Simulation summary

2H-aluminum nitride, point defect W_Al, charge 0, spin 3/2, about Cs symmetry, nucleus: W with 4 N at 2.00 to 2.18 Å, part of the defect and with the most spin | DD-PBE0 on HSE06 geometries (remark: transition-metal guests' couplings missed their lab check; the ground state is unsure; the orbital term is left out, and may be large; the isotropic part lacks core polarization) | axial ¹⁸³W hyperfine coupling b (A∥ = a + 2b): 18.2 MHz
ordered Hf0.5Zr0.5O2 (Pc, No. 7), (O_i–W_Hf) defect complex, polar orthorhombic phase, Hf and Zr in alternate (001) planes, charge +1, spin 1/2, about C1 symmetry, nucleus: W with 7 O at 1.91 to 2.10 Å, part of the defect, 1.95 Å from the atom with the most spin | r2SCAN on HSE06 geometries (remark: transition-metal guests' couplings missed their lab check; this charge is never the stable one; the isotropic part lacks core polarization; in a test radical the isotropic part was over 25% off the all-electron value) | axial ¹⁸³W hyperfine coupling b (A∥ = a + 2b): 1.04 MHz
baddeleyite-type hafnium oxide, (W_Hf–Ba_Hf) defect complex, charge -2, spin 1, about C1 symmetry, nucleus: W with 7 O at 1.94 to 2.27 Å, part of the defect and with the most spin | hybrid DFT (HSE06) (remark: transition-metal guests' couplings missed their lab check; the orbital term is left out, and may be large; the isotropic part lacks core polarization; in a test radical the isotropic part was over 25% off the all-electron value) | axial ¹⁸³W hyperfine coupling b (A∥ = a + 2b): -9.02 MHz
C (Fd-3m), W on C's site, charge -1, spin 1/2, about D2d symmetry, nucleus: W with 12 C at 1.86 to 2.60 Å, part of the defect and with the most spin | r2SCAN on HSE06 geometries (remark: transition-metal guests' couplings missed their lab check; the orbital term is left out, and may be large; the isotropic part lacks core polarization; in a test radical the isotropic part was over 25% off the all-electron value) | axial ¹⁸³W hyperfine coupling b (A∥ = a + 2b): 16.9 MHz